Simulation summary

With HSE, we obtain for Co2PdNi6(001) [C2/m] (7.1 Å film) (remark: doubtful: it includes the strain energy of another functional's geometry) a surface energy of 2.10 J/m2.

With PET-OMAD-S (machine-learned potential), we obtain for Ga5AlN3As3 [P31m] a volume of 16.5 Å³/atom.

Calculations on TaB2(100) [I41/amd] (9.5 Å film) with r2SCAN+D3(BJ)+SOC yield a work function of 5.06 eV. In experiments on TaB2 (P6/mmm), the work function is 4.09 eV (298 K).

With rMS-RPBEl, we obtain for PdSe [R3m] a computed band gap of 0.00 eV. In experiments on PdSe (P42/m), the band gap is 0.2 eV (thermal gap).